Simulation summary

* cubic nickel disilicide (NiSi2) (Fm-3m), Al_{Si} defect: PBEsol (remark: not checked against measurements; the real crystal may never be dilute in its defects) defect formation energy relative to the lowest-energy Al site at the Ni-rich limit where a native defect becomes spontaneous 0.00 eV, defect formation energy relative to the lowest-energy Al site at the Si-rich limit where a native defect becomes spontaneous 0.00 eV, defect formation energy relative to the lowest-energy Al site, with chemical potentials halfway between their extremes 0.00 eV